A neutral vacant selenium site in Cu2ZnSiSe2Te2 in Fmm2 (32-atom cell, from the pure elements) was studied in r²SCAN (remark: doubtful: it includes the strain energy of another functional's geometry), where its formation enthalpy equals 2.73 eV.
Within r²SCAN, the (0001) surface of Sr4HgPb2 in R-3m (9.2 Å film) is found to have an average distance from each atom to its closest neighbor of 3.437 Å, a film thickness (nucleus to nucleus) of 6.808 Å and a minimum nearest-neighbour distance of 3.404 Å.
The (100) surface of CaScPt2Al in I-4m2 (8.3 Å film) was studied in r²SCAN, where its specific surface energy equals 1.19 J m-2.
Pt3Si in C2/m was studied in r²SCAN+rVV10, where its N(E) within ~0.4 eV of E_F equals 0.311 states/eV per atom.
The (100) surface of Ca2Cu2Ga in Immm (8.5 Å film) was studied in PBEsol (remark: doubtful), where its N(E) within ~0.2 eV of E_F equals 0.494 states/eV per atom.
The (110) surface of BiGaSe3 in P21/m (13.9 Å film) was studied in r²SCAN, where its calculated bandgap equals 1.38 eV.
Within r²SCAN, CaLa2In in P4/mmm is found to have a lattice constant a of 5.107 Å and a lattice constant c of 5.067 Å.
Within HSE06, a chlorine atom occupying a tellurium lattice site (site 6 of 6) in Be2HgZn3Te6 in Cm (1 in 18) is found to have a calculated max. energy gap near E_F of 1.449 eV and a calculated gap between the highest occupied and lowest unoccupied levels of 0.000 eV.
Within PBEsol, Ba2HfSe4 in I4/mmm is found to have a m_h* (harmonic average over directions) of 0.707 mₑ, an arithmetic mean of the Voigt and Reuss shear moduli of 25.63 GPa, an aggregate Young's modulus Y (VRH) of 66.27 GPa, a single-crystal elastic constant C11 of 112.8 GPa and a single-crystal elastic constant C12 of 21.31 GPa.
LaYSeS in R3m was studied in PBEsol, where its lowest zone-center optical phonon frequency (negative if imaginary) equals 122.5 1/cm.
A lead atom occupying a germanium lattice site in MnGaGe in P4/nmm (25% Pb) was studied in PBEsol+DMFT, where its maximum long-time d-shell magnetic moment in the paramagnetic phase equals 2.886 μ_B and its highest instantaneous on-site magnetic moment of the d electrons equals 3.218 μ_B.
Within PBEsol, the (11-20) surface of Co4Pd2Ni in R3m (3.9 Å film) is found to have an average distance from each atom to its closest neighbor of 2.346 Å, a film thickness (nucleus to nucleus) of 2.787 Å and a minimum nearest-neighbour distance of 2.177 Å.